compound & space group & case & theory & remark & defect formation energy of dissolved Rh, chemical potentials fixed by bulk Rh and bulk Si [eV] \\
\hline
TaSi2 & P6_222, #180 & Rh substitutional on Si (RhSi) & optB86b-vdW on r²SCAN geometries & not checked against measurements & 0.62 \\